Formula & Symmetry & Case & Functional & Remark & Result \\
\hline
hydroxylated monoclinic HfO2(-111), with 2.3 terminal OH and 2.3 bridging OH per nm² & - & surface Hf atom (bonded to 6 O and H, and to C of the adsorbate; 1.5 Å below the adsorbate-free surface's top heavy atom; one of 2 alike) beside intact adsorbed AlMe3, coverage 0.76 per nm² & r²SCAN ΔSCF on r²SCAN+rVV10 geometries & its lab check passed, but had no case like this; its calibration, in a metal, may not carry over; less sure for a transition metal in a compound & core-level Hf 4f7/2 binding energy (from the vacuum level of the adsorbate-free surface, calibrated to one measured line) 21.35 eV \\
α-quartz SiO$_2$ & P3$_2$21 & Bi$_{\mathrm{Si}}$ defect, total spin moment of 0 μB in the +1 charge state and 1 μB in the 0 charge state & HISS & such values missed their lab check & emission width at 0 K (electron capture at charge +1) 0.52 eV; emission width at 0 K (hole capture at charge 0) 0.59 eV \\
CH$_3$N(C)CH$_2$CH$_2$N* → CH$_3$NCH$_2$CH$_2$N* + C* on Al/Ni-terminated NiAl(110) & - & - & rev-vdW-DF2 & - & C-N distance in the transition state (breaking bond) 2.09 Å; magnitude of the transition state's imaginary frequency (rigid slab) 231 cm-1; net Bader charge on the adsorbate in the transition state -3.18 e; zero-point correction to the forward barrier -0.06 eV \\
gaseous SiBr3I & - & name: tribromoiodosilane & CCSD(T)//ωB97X-D3(BJ) & - & vertical ionization energy 9.97 eV; adiabatic ionization energy 9.72 eV \\
splitting of Pt(CO)$_4$⁺ in vacuum into neutral Pt(CO)$_3$ and the CO cation & - & - & ωB97M-V//ωB97X-D3(BJ) & not checked against measurements & dissociation energy at 0 K 6.55 eV \\
Pb2ZrTiO6 & R3m & Al on Zr's site, with the pure elements as reservoirs & r²SCAN with HSE06 band edges & not checked against measurements & formation energy with Fermi level in mid gap 2.35 eV; most stable charge with Fermi level in mid gap -1 e \\
bare Mo(110) as against amorphous HfO$_2$ with 6.7 × 10¹⁴ OH/cm² & - & initial uptake of tetrakis(dimethylamido)hafnium after the inhibitor 3-hexyne (100 Pa; a full layer wherever it stays), 10 Pa precursor partial pressure & transition-state theory on optB88-vdW//r²SCAN+rVV10 (no better than guessing on published processes) & r2SCAN+rVV10 missed its lab check on sticking probabilities; first steps on ideal surfaces, not a film's selectivity; one patch of a glass that a learned potential made; this approach missed its lab check on selectivity; uptake on Mo(110) is rough & log10 of the uptake rate on Mo(110) over that on HfO2 (150 °C) -27.9; log10 of the uptake rate on Mo(110) over that on HfO2 (250 °C) -24.5; log10 of the uptake rate on Mo(110) over that on HfO2 (350 °C) -22.2 \\
beta-Ga2O3 & C2/m & vacancy of Ga, charge -1, spin 1, on the Ga site with 4 O at a mean 1.84 Å, about C2h symmetry, nucleus: Ga with 6 O at 1.92 to 2.09 Å, 1.97 Å from the atom with the most spin, mean of 4 alike & hybrid DFT (HSE06) & the isotropic part lacks core polarization & principal ⁶⁹Ga hyperfine value (smallest in size) -42.8 MHz; principal ⁶⁹Ga hyperfine value (middle in size) -43.1 MHz; principal ⁶⁹Ga hyperfine value (largest in size) -43.6 MHz \\
adsorbate-free Ir(111) & - & C atom (in C2H6NSi; bonded to 3 H and N; one of 2 alike) of reacted SiH3(NMe2) (split into C2H6NSi (on Ir) and 3 × H (on Ir)), coverage 0.98 × 10¹⁴ cm⁻² & r²SCAN on r²SCAN+rVV10 geometries & other products may be lower; the hole is probably overscreened in this small cell; a charge-transfer final state, so the main line may lie higher & Bader charge of C (with the core hole, counting its charge) -0.74 e; adsorbate's gain of Bader electrons with the core hole (which overstates the charge transfer) 0.50 \\
Hf$_2$Si & I4/mcm & - & TASK & not checked against measurements & product ρλ of resistivity and mean free path (constant mean free path, along a) 33.7 ×10⁻¹⁶ Ω m²; product ρλ of resistivity and mean free path (constant mean free path, along c) 11.9 ×10⁻¹⁶ Ω m²; product ρλ of resistivity and mean free path (constant mean free path, averaged over directions) 21.0 ×10⁻¹⁶ Ω m² \\
90° H-T (head-to-tail) DW with wall plane (011) in ZrO$_2$ (Pca2_1, No. 29) & - & a twin that exchanges b and c, by the operation (a,c,b) & DFT-PBEsol & not checked against measurements & wall energy 253.4 mJ/m²; barrier for the whole wall to move one step (with oxygen staying in its cation tetrahedron) 8.5 mJ/m²; change in polarization across the wall (with oxygen staying in its cation tetrahedron) 77.1 μC/cm² \\
rutile GeO2 & P42/mnm & interstitial P, in the lowest form on its migration path & hybrid DFT (HSE06) & not checked against measurements & lowest principal value of the elastic dipole (positive if it expands the crystal) (charge +3, Fermi level at the valence band top) 30.1 eV; middle principal value of the elastic dipole (positive if it expands the crystal) (charge +3, Fermi level at the valence band top) 31.3 eV; highest principal value of the elastic dipole (positive if it expands the crystal) (charge +3, Fermi level at the valence band top) 35.8 eV \\